Ba2AuO2Cl (R-3m), I substituting for Cl, 1 in 7 | MACE-MPA-0 (machine-learned potential) | substitution energy 1.2 eV